Simulation summary

## Fr2Rb4IBr5 in C2/m, monoclinic
DFT-r2SCAN results
avg. distance from Br to its 6 NNs: 3.587 Å
avg. distance from I to its 6 NNs: 3.638 Å